Calculated properties

AgZnGaTe<sub>3</sub> (Cm, #8), Si replacing Ga (Si<sub>Ga</sub>) | r2SCAN+rVV10 with HSE06 band edges | unpaired electrons (charge +1): 0.00 | unpaired electrons (charge 0): 1
rutile (TiO<sub>2</sub>), Fe replacing Ti (Fe<sub>Ti</sub>) | r2SCAN with HSE06 band edges (remark: further charges may be stable) | unpaired electrons (charge +1): 3 | unpaired electrons (charge 0): 4 | unpaired electrons (charge -1): 5 | unpaired electrons (charge -2): 4
ordered Ba<sub>0.75</sub>Sr<sub>0.25</sub>O (Cmmm, #65), K replacing Ba (K<sub>Ba</sub>), crystallographic site 2a located at 0, 0, 0 | r2SCAN with HSE06 band edges (remark: further charges may be stable) | unpaired electrons (charge 0): 1 | unpaired electrons (charge -1): 0.00
Pb<sub>2</sub>Ti<sub>3</sub>O<sub>8</sub> (C2/m, #12), Pb self-interstitial (Pb<sub>i</sub>) | r2SCAN+rVV10 with HSE06 band edges (remark: further charges may be stable) | unpaired electrons (charge +4): 0.00 | unpaired electrons (charge +2): 0.00 | unpaired electrons (charge +1): 1 | unpaired electrons (charge 0): 2
normal spinel Mg2TiO4 (Fd-3m), Al on Mg's site | r2SCAN with HSE06 band edges (remark: further charges may be stable) | unpaired electrons (charge +1): 0.00 | unpaired electrons (charge 0): 1
Ba<sub>3</sub>ZnNb<sub>2</sub>O<sub>9</sub> (P-3m1, #164), N replacing O (N<sub>O</sub>), Wyck. 6i, x/a = 0.17, y/b = 0.83, z/c = 0.68 | r2SCAN with HSE06 band edges (remark: further charges may be stable) | unpaired electrons (charge +3): 0.00 | unpaired electrons (charge +2): 1 | unpaired electrons (charge -1): 0.00
Ba<sub>6</sub>Te<sub>3</sub>SeS<sub>2</sub> (C2/m, #12), N replacing Se (N<sub>Se</sub>) | r2SCAN+rVV10 with HSE06 band edges | unpaired electrons (charge +1): 2 | unpaired electrons (charge 0): 1 | unpaired electrons (charge -1): 0.00
La(CN<sub>2</sub>)Cl (P2<sub>1</sub>/m, #11), N self-interstitial (N<sub>i</sub>) | r2SCAN with HSE06 band edges (remark: further charges may be stable) | unpaired electrons (charge +3): 0.00 | unpaired electrons (charge +2): 1 | unpaired electrons (charge 0): 1 | unpaired electrons (charge -1): 0.00 | unpaired electrons (charge -3): 0.00